Calculated properties

a mean-field microkinetic model on r²SCAN+rVV10//rev-vdW-DF2 (worse than guessing on published processes) gives the Mo(CO)6/SiH2I2 thermal ALD process for MoSi2 on Si-terminated hexagonal MoSi2(10-11) (doses: 10 Pa for 2 s then 100 Pa for 10 s, with 5 s purges) (remark: this model missed its lab check; the model has no sink for the precursor's carbon, so any that stays limits growth; saturation is unsure, as dense layers rebuild the surface; no growth of MoSi2; that may be false, as this functional puts deposition too far uphill) a net GPC (Mo, 100 °C) of 0.00 atoms/nm², a net GPC (Si, 100 °C) of 0.00 atoms/nm², a net GPC (Mo, 200 °C) of 0.00 atoms/nm², a net GPC (Si, 200 °C) of 0.00 atoms/nm², a net GPC (Mo, 300 °C) of 0.00 atoms/nm² and a net GPC (Si, 300 °C) of 0.00 atoms/nm².
a mean-field microkinetic model on r²SCAN+rVV10//rev-vdW-DF2 (worse than guessing on published processes) gives thermal ALD of Mo2N on Mo/N-terminated β-Mo2N(001) from Mo(C6H6)2, then N2H4 (doses: 10 Pa for 2 s then 100 Pa for 10 s, with 5 s purges) (remark: this model missed its lab check; the model lacks some of a nitride's states, so a lack of growth may be false; the model has no sink for the precursor's carbon, so any that stays limits growth; saturation is unsure, as dense layers rebuild the surface; no growth of Mo2N, with solid C favoured; that may be false, as this functional puts deposition too far uphill; the lack of growth may be false, as a ligand can't leave in the model) a net GPC (Mo, 200 °C) of 0.00 atoms/nm², a net GPC (N, 200 °C) of 0.00 atoms/nm², a net GPC (Mo, 300 °C) of 0.00 atoms/nm² and a net GPC (N, 300 °C) of 0.00 atoms/nm².
a mean-field microkinetic model on optB88-vdW//rev-vdW-DF2 (worse than guessing on published processes) gives thermal ALD of Mo on Mo(111) using Mo(CO)6 and CH3OH (doses: 10 Pa for 2 s then 100 Pa for 10 s, with 5 s purges) (remark: this model missed its lab check; the model has no sink for the precursor's carbon, so any that stays limits growth; saturation is unsure, as dense layers rebuild the surface; unlimited, CVD-like growth from an endless supply of gas, with solid C favoured; the precursor alone deposits more if its residues can form a compound; not yet steady) a net GPC (Mo, 400 °C) of 58 atoms/nm².
a mean-field microkinetic model on rev-vdW-DF2 (worse than guessing on published processes) predicts that thermal ALD, film: Mo5Si3, starting surface: Mo5Si3(110), Si-terminated, pulse sequence: MoI4, SiH2I2 (doses: 10 Pa for 2 s then 100 Pa for 10 s, with 5 s purges) (remark: this model missed its lab check; growth from the precursor alone may be false; some by-products' volatility is assumed; by-products leave only because the model's crowding weakens their binding; self-limited growth, off the film's composition; the outcome rests on a by-product's vapour pressure, which is very unsure) has a net GPC (Mo, 400 °C) of 1.5 atoms/nm² and a net GPC (Si, 400 °C) of 2.9 atoms/nm².